First-principles data

Formula, Space group, Case, Method, Remark, Surface energy per unit area [J/m^2]
SrCl4(100) slab, P-1, 20.3 Å film, PBEsol+D3(BJ), doubtful: it includes the strain energy of another functional's geometry, 0.3